r²SCAN gives MgGaF$_5$ [C2/c] a net spin moment of 0.0 μ_B/atom.

r2SCAN+U predicts that perovskite Mn$_2$CrSbO$_6$ has a net spin moment of 0.0 μ_B/atom.

Experiment gives Fe0.625Ni0.375 (alloy) a saturation moment per atom of 1.914 μB (2 K, mean moment, mainly fcc). r²SCAN predicts that Fe$_5$Ni$_3$ [P4/mmm] has a net spin moment of 2.0 μ_B/atom.

r²SCAN predicts that Y$_2$ZnSi$_3$ [Fddd] has a net spin moment of 0.0 μ_B/atom.

r²SCAN predicts that MoRu4Ga3 [I4/mmm] has a net spin moment of 0.0 μ_B/atom.

r²SCAN gives Ce3Al4Si6 [P-3m1] (remark: the magnetic order is undecided) a net spin moment of 0.2 μ_B/atom.

r2SCAN+rVV10 gives La$_2$CCl [R$\bar{3}$m] a net spin moment of 0.0 μ_B/atom.

r2SCAN0 gives anti-Ruddlesden-Popper Sr$_4$Sb$_2$O [I4/mmm] a net spin moment of 0.0 μ_B/atom.

r²SCAN predicts that Ca$_2$NF [R$\bar{3}$m] has a net spin moment of 0.0 μ_B/atom.

r²SCAN gives HfRh$_6$Si$_3$P [P$\bar{6}$m2] a net spin moment of 0.0 μ_B/atom.

r²SCAN gives Th$_3$Si$_4$ [Immm] a net spin moment of 0.0 μ_B/atom.

HSEsol gives CuGeAsSe [R3m] a net spin moment of 0.0 μ_B/atom.

r²SCAN gives ThTc$_2$Si$_2$ [I4/mmm] a net spin moment of 0.0 μ_B/atom.

r²SCAN gives Na$_3$AsS$_4$ [I$\bar{4}$3m] a net spin moment of 0.0 μ_B/atom.

r2SCAN+rVV10 predicts that AgIn$_3$As$_2$Te$_2$ [P$\bar{4}$m2] has a net spin moment of 0.0 μ_B/atom.

r2SCAN+rVV10 gives Ba$_4$Si$_3$Br$_2$ [P2$_1$/m] a net spin moment of 0.0 μ_B/atom.